Computed values

a-InGaZnO4 obtained at a quenching rate of 270 K ps⁻¹, O atom (bonded to 1 In and 2 Ga; 3.87 Å from the defect) at an O vacancy holding one H (charge +1; as H on metal; the missing O was bonded to 1 In and 2 Ga; nearest metals Ga at 1.8 Å, Ga at 2.0 Å, In at 2.5 Å, In at 3.2 Å and Zn at 3.2 Å) by r2SCAN (remark: not checked against measurements; a learned potential made the glass; includes a lasting rearrangement of the glass; without the cell's charged background, about 0.2 eV higher per unit of positive charge; with the core hole its sign may differ) → O 1s binding energy shift without final-state effects, relative to the O average in the defect-free film 0.15 eV, O 1s binding energy shift without final-state effects, relative to the same atom in the absence of the defect -0.31 eV
decomposition of surface-bound AlH2Cl to surface-bound AlH2 and chlorine adatom on Mo(110) by r2SCAN+rVV10//rev-vdW-DF2 (remark: this method puts whole depositions too far uphill) → ΔE_r (each adsorbed species calculated separately) -0.20 eV
the gas-phase dissociation YH → Y + H by ωB97M-V//ωB97X-D3(BJ) (remark: not checked against measurements; an atom's spin-orbit lowering may be too small) → ΔE_diss(0 K) 2.80 eV
amorphous Al2O3 with 7.2 OH/nm², functionalized by O-H* + WF6 → O-WF5* + HF, reaction WF5* + H2 → WHF4* + HF, lateral cell area: 1.11 nm² by r2SCAN+rVV10 (remark: one patch of a glass that a learned potential made; the precursor's own reaction is doubtful; the slab has a lower form) → H–F separation at the saddle point for the bond that forms 1.13 Å, W–H separation at the saddle point for the bond that forms 1.85 Å, H-H distance at the transition state, for a bond that the reaction breaks 1.03 Å, W–F separation at the saddle point for the bond that breaks 2.28 Å, lower limit of the transition-state imaginary frequency 453 cm^-1, zero-point vibrational energy (ZPVE) correction to the transition-state energy vs separated reactants 0.14 eV